{"formula": "CsBr₂F", "sg": "P4/nmm", "xc": "r2SCAN+rVV10", "volume [Å³ per atom]": 32.2}
{"formula": "ThTe₅", "sg": "P4/nmm", "xc": "r2SCAN+rVV10", "volume [Å³ per atom]": 33.4}
{"formula": "BiRbO₂", "sg": "C2/c", "xc": "DFT (r2SCAN)", "volume [Å³ per atom]": 21.4}
{"formula": "In2HfBr6", "sg": "P-3", "xc": "r2SCAN+rVV10", "volume [Å³ per atom]": 31.7}